With r2SCAN meta-GGA, we obtain for an O atom (bonded to 2 Ga and 1 Zn; 3.98 Å from the defect) at an O vacancy (charge 0; the missing O was bonded to 1 In, 1 Ga and 2 Zn; nearest metals Ga at 1.5 Å, In at 1.9 Å, Zn at 2.4 Å, Zn at 2.5 Å and Zn at 3.6 Å) in amorphous InGaZnO4 of low density (5.24 g/cm³) (remark: such values missed their lab check; a learned potential made the glass) a ¹⁷O quadrupolar coupling constant C_Q of 4.66 MHz and an EFG asymmetry parameter η of 0.72.
Calculations on an O atom (bonded to 1 In and 2 Ga; 2.62 Å from the defect) at interstitial H (charge -1; as H on metal; nearest metals In at 1.8 Å, In at 2.0 Å, Ga at 3.3 Å, Ga at 3.4 Å and Ga at 3.5 Å) in amorphous In-Ga-O with In:Ga = 3:1 with r2SCAN meta-GGA (remark: such values missed their lab check; a learned potential made the glass; usually not the lowest form at this charge; includes a lasting rearrangement of the glass) yield a ¹⁷O quadrupolar coupling constant C_Q of 4.48 MHz and an EFG asymmetry parameter η of 0.21.
With r2SCAN meta-GGA, we obtain for an O atom (bonded to 1 In, 2 Ga and 1 Zn at 2.00 to 2.13 Å) in non-crystalline In–Ga–Zn oxide with [In]:[Ga]:[Zn] = 4:2:3 (no defects, quench #4) (remark: such values missed their lab check; a learned potential made the glass) a ¹⁷O quadrupolar coupling constant C_Q of 1.12 MHz and an EFG asymmetry parameter η of 0.22.
Calculations on an O atom (bonded to 2 Ga and 1 Zn; 3.52 Å from the defect) at interstitial H (charge -1; as H on metal; nearest metals Ga at 1.6 Å, Ga at 1.7 Å, Ga at 2.9 Å, Ga at 3.1 Å and Ga at 3.2 Å) in non-crystalline In–Ga–Zn oxide with [In]:[Ga]:[Zn] = 1:4:1 with r2SCAN meta-GGA (remark: such values missed their lab check; a learned potential made the glass; usually not the lowest form at this charge; the sign means little, as η is near 1) yield a ¹⁷O quadrupolar coupling constant C_Q of -4.79 MHz and an EFG asymmetry parameter η of 0.95.
Calculations on an O atom (bonded to 2 Ga and 1 Zn; 2.77 Å from the defect) at interstitial H (charge -1; as a hydroxyl; nearest metals Ga at 2.4 Å, Zn at 2.5 Å, Zn at 2.6 Å, Ga at 2.8 Å and Ga at 3.0 Å) in non-crystalline In–Ga–Zn oxide with [In]:[Ga]:[Zn] = 1:1:4 with LAK on r²SCAN geometries (remark: such values missed their lab check; a learned potential made the glass; it may ionize in a larger cell; metals trap two of the electrons, and in HSE06 such forms are almost never as stable as charge +1) yield a ¹⁷O quadrupolar coupling constant C_Q of 4.72 MHz.
Calculations on an O atom (bonded to 3 In; 3.07 Å from the defect) at an O vacancy holding one H (charge -1; as H on metal; the missing O was bonded to 1 In and 2 Ga; nearest metals Ga at 1.6 Å, Ga at 2.2 Å, In at 2.5 Å, Ga at 2.7 Å and Ga at 3.5 Å) in non-crystalline In–Ga–Zn oxide with [In]:[Ga]:[Zn] = 2:3:1 with r2SCAN meta-GGA (remark: such values missed their lab check; a learned potential made the glass; it may ionize in a larger cell; metals trap two of the electrons, and in HSE06 such forms are almost never as stable as charge +1) yield a ¹⁷O quadrupolar coupling constant C_Q of 3.02 MHz and an EFG asymmetry parameter η of 0.31.
With r2SCAN meta-GGA, we obtain for an O atom (bonded to 3 In and 1 Zn; 3.99 Å from the defect) at an O vacancy (charge 0; the missing O was bonded to 1 In, 1 Ga and 2 Zn; nearest metals Ga at 1.7 Å, In at 1.9 Å, Zn at 2.4 Å, Zn at 2.9 Å and Zn at 2.9 Å) in non-crystalline In–Ga–Zn oxide with [In]:[Ga]:[Zn] = 3:1:2 (remark: such values missed their lab check; a learned potential made the glass; includes a lasting rearrangement of the glass) a ¹⁷O quadrupolar coupling constant C_Q of -1.45 MHz and an EFG asymmetry parameter η of 0.78.